HfTiTaPd intermetallic [P4mm] / DFT-PBEsol / volume 17.2 Å³/atom
LaY2NC2 [P-3m1] / PET-OMAD-S (machine-learned potential) / volume 16.5 Å³/atom